Computed values

transition-state theory on r²SCAN+rVV10 run on a-Si3N4 with an areal density of 4.3 per nm² for NH2 and 4.3 per nm² for NH, reaction BuCCH → C6H10* (in which the surface's Si-N bond parts; BuCCH = 1-hexyne), 1.16 nm² periodic slab, gas held at 10 Pa (remark: this method missed its lab check on sticking probabilities; its edge-sharing tetrahedra may be unusually reactive; one patch of a glass that a learned potential made; the slab has a lower form; with estimated vibrations) finished: log10(r_net / s⁻¹) per site at 150 °C, competing reactions neglected = -19.4, log10(r_net / s⁻¹) per site at 250 °C, competing reactions neglected = -15.9, log10(r_net / s⁻¹) per site at 350 °C, competing reactions neglected = -13.5, log10(r_net / s⁻¹) per site at 450 °C, competing reactions neglected = -11.7
transition-state theory on r²SCAN+rVV10 run on amorphous Al2O3 film surface with an areal OH density of 7.2/nm², reaction O-H* + MoO2Br2 → O-MoO2Br* + HBr at a full inhibitor layer of acetylacetone (enol) (bound by Hacac + OH* → C5H7O2* + H2O; 3.6 per nm²), less one molecule per cell,, 1.11 nm² periodic slab, gas held at 10 Pa (remark: not checked against measurements; an unconfirmed saddle; one patch of a glass that a learned potential made; the slab has a lower form; with estimated vibrations) finished: log10(r_net / s⁻¹) per site at 250 °C, competing reactions neglected = 4.1, log10(r_net / s⁻¹) per site at 400 °C, competing reactions neglected = 3.7, log10(r_net / s⁻¹) per site at 550 °C, competing reactions neglected = 3.1
transition-state theory on r²SCAN+rVV10 run on amorphous HfO2 film surface with an areal OH density of 6.7/nm², reaction C2H5O* + H2O → EtOH + OH* at a full inhibitor layer of ethanol (bound by EtOH + OH* → C2H5O* + H2O; 5.9 per nm²), 1.19 nm² periodic slab, gas held at 10 Pa (remark: this method missed its lab check on layers' densities and losses; one patch of a glass that a learned potential made; the reference surface relaxed to a lower form) finished: log10(r_net / s⁻¹) per site at 150 °C, competing reactions neglected = 3.7, log10(r_net / s⁻¹) per site at 250 °C, competing reactions neglected = 4.2, log10(r_net / s⁻¹) per site at 350 °C, competing reactions neglected = 4.0, log10(r_net / s⁻¹) per site at 450 °C, competing reactions neglected = 3.7
transition-state theory on r²SCAN+rVV10 run on Ru (0001), bare, reaction Ru(tmm)(CO)3 → C7H5O3Ru* + H* (by C-H scission; Ru(tmm)(CO)3 = tricarbonyl(trimethylenemethane)ruthenium) at a full inhibitor layer of ethanol (bound by EtOH → C2H5O* + ½ H2; 5.7 per nm²), less one molecule per cell,, 1.57 nm² periodic slab, gas held at 10 Pa (remark: not checked against measurements; no path to this product was searched; the inhibitors move aside, over an unknown barrier; with estimated vibrations) finished: log10(r_net / s⁻¹) per site at 150 °C, competing reactions neglected = -3.2, log10(r_net / s⁻¹) per site at 250 °C, competing reactions neglected = -2.8, log10(r_net / s⁻¹) per site at 350 °C, competing reactions neglected = -2.5
transition-state theory on r²SCAN+rVV10 run on amorphous SiO2 film surface with an areal OH density of 4.1/nm², reaction O-H* + Ru(acac)3 → O-Ru(acac)2* + Hacac (Ru(acac)3 = tris(acetylacetonato)ruthenium) at a full inhibitor layer of (dimethylamino)trimethylsilane (bound by SiMe3(NMe2) + H* → SiC3H9* + C2H7N; 2.8 per nm²), less one molecule per cell,, 1.45 nm² periodic slab, gas held at 10 Pa (remark: not checked against measurements; crowded by its periodic images; from a constrained structure, not a true saddle; one patch of a glass that a learned potential made; the slab has a lower form; the top may be a constrained point on the way into the layer; with estimated vibrations) finished: log10(r_net / s⁻¹) per site at 150 °C, competing reactions neglected = -16.8, log10(r_net / s⁻¹) per site at 250 °C, competing reactions neglected = -14.6, log10(r_net / s⁻¹) per site at 350 °C, competing reactions neglected = -13.0
transition-state theory on optB88-vdW//r²SCAN+rVV10 run on AlN(0001) with 3/4 ML NH2 and 1/4 ML NH3 on the top-layer Al atoms, reaction N-H* + Ru(PhEt)(Et-chd) → N-Ru(PhEt)(Et-chd·H)* (Ru(PhEt)(Et-chd) = (1-ethyl-1,4-cyclohexadiene)(ethylbenzene)ruthenium), 1.00 nm² periodic slab, gas held at 10 Pa (remark: r2SCAN+rVV10 missed its lab check on sticking probabilities; a lower path may exist; crowded by its periodic images; includes a surface proton's move; the polar slab has an unscreened field; the product can fall back, so it assumes a further step that takes 1 s; with estimated vibrations) finished: log10(r_net / s⁻¹) per site at 150 °C, competing reactions neglected = -34.0, log10(r_net / s⁻¹) per site at 250 °C, competing reactions neglected = -30.7, log10(r_net / s⁻¹) per site at 350 °C, competing reactions neglected = -28.5, log10(r_net / s⁻¹) per site at 450 °C, competing reactions neglected = -26.9
transition-state theory on rev-vdW-DF2//r²SCAN+rVV10 run on pristine (100) surface of TiN, reaction [C5H7O2]* + Ru(PhEt)(Et-chd) → [C5H7O2]Ru(PhEt)* + Et-chd (Ru(PhEt)(Et-chd) = (1-ethyl-1,4-cyclohexadiene)(ethylbenzene)ruthenium) at a full inhibitor layer of acetylacetone (enol) (bound by Hacac → C5H7O2* + ½ H2; 3.4 per nm²), 1.78 nm² periodic slab, gas held at 10 Pa (remark: not checked against measurements; from a constrained structure, not a true saddle; the final products' energy is unknown; with estimated vibrations) finished: log10(r_net / s⁻¹) per site at 150 °C, competing reactions neglected = -59.0, log10(r_net / s⁻¹) per site at 250 °C, competing reactions neglected = -48.0, log10(r_net / s⁻¹) per site at 350 °C, competing reactions neglected = -40.5
transition-state theory on rev-vdW-DF2//r²SCAN+rVV10 run on disordered RuO2 on Ru(0001) with an OH density of 3.8 nm⁻² (ruthenium native-oxide model), reaction O-[C3H9Si]* + Hf(NMe2)4 → O-Hf(NMe2)3* + [C3H9Si]NMe2 (Hf(NMe2)4 = tetrakis(dimethylamido)hafnium) at a full inhibitor layer of (dimethylamino)trimethylsilane (bound by SiMe3(NMe2) + H* → SiC3H9* + C2H7N; 2.5 per nm²), 1.57 nm² periodic slab, gas held at 10 Pa (remark: not checked against measurements; a structure isn't fully relaxed; an upper limit; from a constrained structure, not a true saddle; its electronic state is in doubt; one patch of a glass that a learned potential made; the final products' energy is unknown; the true top may be higher; with estimated vibrations) finished: log10(r_net / s⁻¹) per site at 150 °C, competing reactions neglected = -29.2, log10(r_net / s⁻¹) per site at 250 °C, competing reactions neglected = -24.6, log10(r_net / s⁻¹) per site at 350 °C, competing reactions neglected = -21.5
transition-state theory on ωB97M-V//r²SCAN+rVV10 run on m-ZrO2(-111) hydroxylated with 4.5 bridging OH nm⁻², reaction O-H* + Hf(NMe2)4 → O-Hf(NMe2)3* + HNMe2 (Hf(NMe2)4 = tetrakis(dimethylamido)hafnium) at a full inhibitor layer of butanethiol (bound by BuSH + OH* → C4H9S* + H2O; 3.0 per nm²), 1.33 nm² periodic slab, gas held at 10 Pa (remark: not checked against measurements; with estimated vibrations) finished: log10(r_net / s⁻¹) per site at 150 °C, competing reactions neglected = -9.9, log10(r_net / s⁻¹) per site at 250 °C, competing reactions neglected = -9.6, log10(r_net / s⁻¹) per site at 350 °C, competing reactions neglected = -9.3
transition-state theory on optB88-vdW//r²SCAN+rVV10 run on bare W(110), reaction C4H7O* → C3H7* + CO* at a full inhibitor layer of butanoic acid (bound by nPrCOOH → C4H7O* + O* + ½ H2; 4.0 per nm²), 1.48 nm² cell (remark: r2SCAN+rVV10 missed its lab check on layers' densities and losses; faster ways of decomposing weren't searched; the product can fall back, so it assumes a further step that takes 1 s; the products may lie far above their lowest places) finished: log10(r_net / s⁻¹) per site at 150 °C, competing reactions neglected = -19.6, log10(r_net / s⁻¹) per site at 250 °C, competing reactions neglected = -15.9, log10(r_net / s⁻¹) per site at 350 °C, competing reactions neglected = -13.3, log10(r_net / s⁻¹) per site at 450 °C, competing reactions neglected = -11.5
transition-state theory on optB88-vdW//r²SCAN+rVV10 run on Cu (111), bare, reaction CF3C2H4SH → C3H4F3S* + H* (by C-H scission), 0.88 nm² periodic slab, gas held at 10 Pa (remark: r2SCAN+rVV10 missed its lab check on sticking probabilities; assumes that the H is carried off; with estimated vibrations) finished: log10(r_net / s⁻¹) per site at 150 °C, competing reactions neglected = -8.9, log10(r_net / s⁻¹) per site at 250 °C, competing reactions neglected = -7.3, log10(r_net / s⁻¹) per site at 350 °C, competing reactions neglected = -6.2, log10(r_net / s⁻¹) per site at 450 °C, competing reactions neglected = -5.3
transition-state theory on rev-vdW-DF2//r²SCAN+rVV10 run on bare Mo(110), reaction Mo(NtBu)2(NMe2)2 → Mo(NtBu)(NMe2)2* + NtBu* (Mo(NtBu)2(NMe2)2 = bis(tert-butylimido)bis(dimethylamido)molybdenum) at a full inhibitor layer of butylphosphonic acid (bound by BuPO3H2 → PC4H10O3* + ½ H2; 5.9 per nm²), less one molecule per cell,, 1.54 nm² cell, gas at 10 Pa (remark: not checked against measurements; a structure isn't fully relaxed; a surface atom is drawn up, over an unknown barrier; from a constrained structure, not a true saddle; its electronic state is in doubt; the final products' energy is unknown; the reference layer relaxed to a lower form; with estimated vibrations) finished: log10(r_net / s⁻¹) per site at 150 °C, competing reactions neglected = -89.4, log10(r_net / s⁻¹) per site at 250 °C, competing reactions neglected = -73.5, log10(r_net / s⁻¹) per site at 350 °C, competing reactions neglected = -62.7